Computed values

With r2SCAN with semicore states, we obtain for an O atom (bonded to 2 In and 2 Zn at 1.95 to 2.18 Å) in low-density amorphous structure of InGaZnO$_4$ at 5.24 grams per cubic centimetre (defect-free, quenched sample 6) (remark: such values missed their lab check; a learned potential made the glass) a quadrupole coupling C_Q of ¹⁷O of 2.84 MHz.
With r2SCAN on HSE06 geometries, we obtain for the As$_{Si}$ defect in beta-Si$_3$N$_4$ (charge 0, spin 1/2, about Cs symmetry, nucleus: N with 3 Si at 1.72 to 1.74 Å, 4.52 Å from the atom with the most spin, mean of 2 alike) (remark: this charge is never the stable one; in a test radical the isotropic part was over 25% off the all-electron value) an isotropic ¹⁴N hyperfine coupling a of 7.16 MHz and an axial ¹⁴N hyperfine coupling b (A∥ = a + 2b) of 0.55 MHz.
With rev-vdW-DF2//r2SCAN+rVV10, we obtain for the reaction O-[C3H9Si]* + HfI4 → O-HfI3* + [C3H9Si]I at a full inhibitor layer of (dimethylamino)trimethylsilane (bound by SiMe3(NMe2) + H* → SiC3H9* + C2H7N; 2.8 per nm²), less one molecule per cell, on amorphous SiO2 with 4.1 OH per nm² (1.45 nm² cell) (remark: not checked against measurements; an unconfirmed saddle; one patch of a glass that a learned potential made; the slab has a lower form) a transition-state energy (relative to the separated reactants) of 1.72 eV and an activation barrier (from the adsorbed state) of 2.20 eV.
With transition-state theory on PBE0-D3(BJ), we obtain for the gas-phase reaction Zr(NMe2)3(NEtMe) → ZrH(NMe2)3 + MeN=CHMe (remark: not checked against measurements; the saddle lies below the separated products) a log10 of the high-pressure rate constant in s⁻¹ (200 °C) of -5.7, a log10 of the high-pressure rate constant in s⁻¹ (300 °C) of -2.4 and a log10 of the high-pressure rate constant in s⁻¹ (400 °C) of -0.1.
Calculations on the surface reaction CH$_3$CH* + O* ⟶ CH$_2$CH* + OH* on the Ru(10$\bar{1}$1) slab with r2SCAN+rVV10//rev-vdW-DF2 (remark: the same calculation in rev-vdW-DF2 missed its lab check) yield an activation barrier from the separately adsorbed reactants of 1.27 eV.
Calculations on the etch step (*Si)2(*SiH)CH + HCl(g) → (*Si)(*SiH)CH2 + *SiCl (HCl breaking the C-Si back bond; C in place of the reacting Si atom) on Si(100)-(2×1):H with one H per dimer atom (1.18 nm² cell) with transition-state theory on HSE06-D3(BJ)//r2SCAN+rVV10 (remark: r2SCAN+rVV10 missed its lab check on barriers) yield a log10 of the rate of crossing the barrier in s⁻¹ (from the gas at 1 Torr, per free site, 25 °C) of -15.0, a log10 of the rate of crossing the barrier in s⁻¹ (from the gas at 1 Torr, per free site, 250 °C) of -7.3, a log10 of the rate of crossing the barrier in s⁻¹ (from the gas at 1 Torr, per free site, 600 °C) of -3.1, a log10 of the rate constant of crossing the barrier in s⁻¹ (from the adsorbed state, 25 °C) of -9.8, a log10 of the rate constant of crossing the barrier in s⁻¹ (from the adsorbed state, 250 °C) of -0.4 and a log10 of the rate constant of crossing the barrier in s⁻¹ (from the adsorbed state, 600 °C) of 4.5.
With optB88-vdW//r2SCAN+rVV10, we obtain for the reaction O-H* + PH2(tBu) → O-PH(tBu)* + H2 (PH2(tBu) = (tert-butyl)phosphine) on a-HfO$_2$ (6.7 OH/nm²) (1.19 nm² cell) (remark: not checked against measurements; one patch of a glass that a learned potential made; other bonds change too) a reaction energy (from the separated reactants to the separated products) of 0.22 eV.
Calculations on substoichiometric polar Pca2_1 Hf$_{0.5}$Zr$_{0.5}$O$_2$ with uncompensated oxygen vacancies occupying 1.56% of the O sublattice ((001) film at +2% biaxial strain, one quasi-random Hf16Zr16O63 cell, single domain, axis 1 the long one and 3 along the polarization as counted from fluorite) with DFT-PBEsol (remark: not checked against measurements) yield a piezoelectric constant d33,f of a clamped film (along its normal) of -6.91 pm/V.